Simulation summary

We ran r²SCAN on K₂TiS₃ (Cmcm, #63) and found that its electronic contribution to the dielectric constant is 4.71, its frequency of the softest optical mode at the Brillouin-zone center is 19 cm^-1 and its frequency of the highest optical mode at the Γ point (LO–TO splitting included) is 498 cm^-1.
In experiments on (NH4)2PdCl4 (P4/mmm), the formation enthalpy is -204.8 kcal/mol, or -0.5921 eV/atom. We ran HSE06+D3 on (NH₄)₂PdCl₄ (P422, #89) and found that its ΔHf is -0.7 eV atom⁻¹.
We ran r²SCAN on α-B₂O₃ and found that its electronic contribution to the dielectric constant is 2.69, its frequency of the softest optical mode at the Brillouin-zone center is 123 cm^-1 and its frequency of the highest optical mode at the Γ point (LO–TO splitting included) is 1592 cm^-1.
When PdGeS₃ (C2/m, #12) is calculated with HSE, the theoretical electronic band gap is 2.2 eV.